First-principles data

Compound, Symmetry, System, Method, Result, measured
CdMg3Te4, #215, -, r²SCAN+rVV10, r2SCAN Boltzmann-transport lattice thermal conductivity κl along the best-conducting direction at 300 K 6.62 W m-1 K-1, -
TaInCa2O6, #14, -, DFT-HSE06, maximum directional lattice thermal conductivity κ_lat at T = 300 K (BTE with HSE06 force constants) 5.02 W m-1 K-1, -
Sc3AsTe2, #12, -, "r²SCAN, from the optical spectrum", Drude plasma energy ħω_p 3.13 eV, -
ScZr3N4, R-3m, spin-orbit: if heavy, r²SCAN with the coupling to phonons, "Sommerfeld coefficient γ (r2SCAN, SOC-corrected where applicable) 9.47 mJ/(mol K²)", -
Al4SmBa, #216, -, DFT-r2SCAN, cell volume per atom 22.9 Å³ per atom, -
InCd2Pd, #194, -, DFT-r2SCAN, modulus of elasticity in shear 30 GPa; Young's modulus 81 GPa, -
PtGeTe, P213, -, DFT-HSE06, computed E_gap 0.53 eV, -
Tb6As5, #12, -, DFT-r2SCAN, electron-phonon resistivity at 300 K 27.7 μΩ-cm, -
Nb2NaKO6, #6, -, DFT-r2SCAN, cell volume per atom 12.7 Å³ per atom, -
Zn2Ge3O8, #212, -, "MPB, on r²SCAN with the gap of HSE06", shortest anomalous-dispersion wavelength λ_min of a waveguide 596 nm, -
BeZn3Te4, #215, -, phonons at Γ and the response to a field (r²SCAN+rVV10), static dielectric constant εs (AMSET input) 9.8; ħω_po 28 meV, -
Ga3Pd5La2, #115, -, DFT-r2SCAN, total magnetic moment per atom 0.00 μB per atom, -
Ni3In, P63/mmc, temperature: 800, PET-OMat, "difference between the highest and lowest coefficients of linear thermal expansion along the lattice axes over 300–800 K, from molecular dynamics with a universal machine-learning interatomic potential 2.0 ppm/K", -
Ag5Te4, #87, -, r²SCAN+rVV10, total magnetic moment per atom 0.00 μB per atom, -
USrBa2O6, #14, (11-1) surface, DFT-r2SCAN, surface formation energy 0.86 J/m², -
WBi2O6, #41, (110) surface, DFT-r2SCAN, valence band maximum below the vacuum level 6.43 eV, -
Ga3S, #166, (10-14) surface, r²SCAN+rVV10, work function Φ 4.15 eV, -
Zn2CdCaSe4, #82, (101) surface, r²SCAN+rVV10, surface formation energy 0.63 J/m², -
SrNa2O2, #164, -, TASK, TASK-calculated energy separation between the lowest direct gap and the fundamental gap 0.02 eV, -
Sc5Si2Te2, #64, -, "r²SCAN, at 300 K with vibrations", equilibrium volume at 300 K (r2SCAN + phonons) 21.73 Å³ per atom, -
Ga2SiTe, #122, -, Boltzmann equation in r²SCAN, "relative coherence contribution to the lattice thermal conductivity at 300 K (BTE, r2SCAN) 0.99 %; κL,max/κL,min (r2SCAN, 300 K) 1.13; smallest principal value of the lattice thermal conductivity tensor at 300 K calculated with the r²SCAN functional 10.87 W m-1 K-1; mode-averaged phonon linewidth normalized by frequency at 300 K with the r2SCAN meta-GGA 0.6 %; κl,avg (300 K, phonon BTE, r2SCAN) 11.78 W m-1 K-1", -
Ti8CN2, #12, -, DFT-r2SCAN, modulus of elasticity in shear 96 GPa; Young's modulus 242 GPa, -
Fe3Pd4, C2/m, -, DFT-r2SCAN, E_f -0.11 eV/atom, -
RuHfSi, #189, -, DFT-r2SCAN, ρ 10.98 g/cm³; cohesive energy of the solid 6.76 eV/atom; density of states at the Fermi energy 0.385 per eV per atom, -
ZnO, #186, temperature: 300, "Boltzmann equation in PET-MAD, on a structure that the potential relaxed and DFT didn't", "average phonon thermal conductivity at 300 K from Boltzmann transport with an ML potential 54.14 W m-1 K-1; MLIP-BTE lattice thermal conductivity κL in the best-conducting direction at 300 K 63.14 W m-1 K-1; smallest eigenvalue of κ_lat (ML potential, phonon BTE, T = 300 K) 49.64 W m-1 K-1; κL,max/κL,min at 300 K (MLIP, BTE) 1.27; isotopically pure mean κL at 300 K (MLIP, BTE) 60.75 W m-1 K-1; mode-averaged relative phonon linewidth ⟨Γ/ω⟩ (MLFF + BTE, 300 K) 0.70 %", "ZnO (wurtzite, P63mc): thermal conductivity = 60 W/(m K) (300 K)"
Ta2Si, #140, (001) surface, DFT-r2SCAN, work function Φ 4.55 eV, -
Cd2CuCa, #63, (010) surface, DFT-r2SCAN, surface formation energy 0.74 J/m², -
Si2BP, #122, -, Boltzmann equation in r²SCAN, "relative coherence contribution to the lattice thermal conductivity at 300 K (BTE, r2SCAN) 0.28 %; lattice thermal conductivity anisotropy ratio κ_max/κ_min at 300 K (BTE, r2SCAN) 1.02; κ_lat along the lowest-conductivity axis (T = 300 K, BTE, r²SCAN) 161.39 W m-1 K-1; ⟨Γ/ω⟩ (phonon BTE, r2SCAN, 300 K) 0.19 %; κl,avg (300 K, phonon BTE, r2SCAN) 162.53 W m-1 K-1", -
BiMg2O6As, #63, -, "r²SCAN with independent particles and HSE06's gap, at long wavelengths", Δn(ω→0) in the IPA 0.071; static refractive index in the independent-particle approximation 1.86, -
CaB2C2, #140, -, Boltzmann equation in r²SCAN, "relative coherence contribution to the lattice thermal conductivity at 300 K (BTE, r2SCAN) 1.06 %; lattice thermal conductivity anisotropy ratio κ_max/κ_min at 300 K (BTE, r2SCAN) 3.12; κ_lat along the lowest-conductivity axis (T = 300 K, BTE, r²SCAN) 14.39 W m-1 K-1; ⟨Γ/ω⟩ (phonon BTE, r2SCAN, 300 K) 0.51 %; κl,avg (300 K, phonon BTE, r2SCAN) 34.74 W m-1 K-1; average lattice thermal conductivity at 300 K for a grain size of 20 nm (r2SCAN) 14.58 W m-1 K-1", -
Gd3YO6, R-3, -, DFT-r2SCAN, maximum on-site magnetic moment 6.84 μ_B; magnetic polarization J 0.00 T; energy gain of the FM state over the most stable alternative spin configuration -4 meV per magnetic atom, -
Ca3CdTe4, P-43m, -, r²SCAN+rVV10, total magnetic moment per atom 0.00 μB per atom, -